Simulation summary

1. gaseous Cu(OMe)⁺, doublet, cation of: methoxocopper: ωB97X-D3(BJ) Cu-O distance 1.878 Å
2. electron-impact cracking of RhBr(CO)2 gas to Rh(CO)2⁺ + Br + 2e⁻: B2GP-PLYP-D3(BJ)//ωB97X-D3(BJ) (remark: not checked against measurements; a ground state's spin is unsure) thermochemical threshold energy at 0 K 11.16 eV
3. gas-phase dissociative electron attachment e⁻ + Zr(NH2)2(NMe2) → Zr(NH2)(NMe2)⁻ + NH2: ωB97M-V//ωB97X-D3(BJ) (remark: not checked against measurements) thermochemical threshold energy at 0 K 4.03 eV
4. intermediate in the gas-phase oxidative addition of SiH4 to RhCl(PF3) to give RhH(SiH3)Cl(PF3), multiplicity = 3, bonds present: both old and new: ωB97M-V//ωB97X-D3(BJ) (remark: not checked against measurements) enthalpy at 298 K relative to the separated reactants -58.3 kJ/mol
5. SrTiO3 in its perovskite form, (110) film clamped to the lattice of LaNiO3, space group Imma: LDA (remark: not checked against measurements) strain energy relative to the stress-free cell 75.8 meV per formula unit, mean in-plane stress (positive if tensile) -9.4 GPa, imposed biaxial strain (positive if tensile) -2.46 %
6. clean Si(001)-2×1 with one Ge atom at the nearest top-layer site of the same type, not bonded to the site, reaction SiH3CH3(g) → SiH2CH3* + H* (dissociative adsorption) at the two atoms of one dimer (bare Si and bare Si), surface cell area 2.36 nm²: transition-state theory on HSE06-D3(BJ)//r²SCAN+rVV10 (remark: r2SCAN+rVV10 missed its lab check on barriers) log10 of the rate of crossing the barrier in s⁻¹ (from the gas at 1 Torr, per free site, 400 °C) 4.2, log10 of the rate of crossing the barrier in s⁻¹ (from the gas at 1 Torr, per free site, 600 °C) 3.7, log10 of the rate of crossing the barrier in s⁻¹ (from the gas at 1 Torr, per free site, 800 °C) 3.5, log10 of the rate of crossing the barrier in s⁻¹ (from the gas at 1 Torr, per free site, 1000 °C) 3.3, log10 of the rate constant of crossing the barrier in s⁻¹ (from the adsorbed state, 400 °C) 9.6, log10 of the rate constant of crossing the barrier in s⁻¹ (from the adsorbed state, 600 °C) 10.2
7. trigonal Ni2Al3 (P-3m1), Ni interstitial (Ni_i): RPBE + defect scattering theory (remark: not checked against measurements) residual resistivity in the dilute limit (averaged over directions) 8.07 μΩ cm per at.%
8. reaction Mo((CH3)3CN)2(NH)* → Mo((CH3)3CN)2N* + H* on Mo/N-terminated β-Mo2N(001): optB88-vdW//rev-vdW-DF2 (remark: the same calculation in rev-vdW-DF2 missed its lab check; the program warned about an electronic state) activation barrier from the adsorbed reactant 1.21 eV
9. Si2H6(a) → SiH3SiH2(a) + H(a) on the Mo(110) surface with a preadsorbed chlorine density of 5.3 atoms/nm², 1.12 nm² surface supercell: harmonic transition-state theory on rev-vdW-DF2 (remark: this method missed its lab check on clean surfaces' barriers; an adsorbate has partly split; it may split as it lands) log10 of the forward rate constant in s⁻¹ (200 °C) 13.0, log10 of the forward rate constant in s⁻¹ (300 °C) 13.1, log10 of the forward rate constant in s⁻¹ (400 °C) 13.1
10. silicon-substituted HfO2 in the antipolar Pbca structure with a dopant cation fraction of 6.25% and plane-by-plane filling of contiguous cation planes normal to the polar cell's b axis, Hf30Si2O64 cell at its equilibrium lattice parameters: PBEsol (remark: not checked against measurements) energy relative to the polar Pca21 phase 12.5 meV per formula unit
11. α-Al2O3(0001) (hydroxylated, 15.3 μ-OH nm⁻²), etch step *Al + *OH + HF(g) → *Al-F + H2O(g) (HF turning OH into H2O), surface unit cell of 1.37 nm²: r²SCAN+rVV10 (remark: not checked against measurements; a lower path may exist) activation barrier (from the adsorbed state) 2.04 eV, transition-state energy (relative to the separated reactants) 1.08 eV, reverse barrier (from the adsorbed products) 2.34 eV
12. gas-phase oxidative addition Ru(tmm)(CO)2 + HI → RuH(tmm)I(CO)2, tmm: trimethylenemethane: PW6B95-D3(BJ)//ωB97X-D3(BJ) (remark: the same calculation in ωB97M-V missed its lab check on activation energies; the saddle lies below the product) activation enthalpy at 298 K (from separated reactants, singlet path) -52.7 kJ/mol